Simulation summary

crystal  space group  functional  volume at 300 K with vibrations by r2SCAN [Å³ per atom]
SrLaGa3O7  Cmm2  r²SCAN, at 300 K with vibrations  14.57